DFT results

TiSi2As2SeS (space group Pnma, orthorhombic) was studied in r2SCAN meta-GGA, where its shear modulus G equals 17 GPa and its Young modulus equals 42 GPa.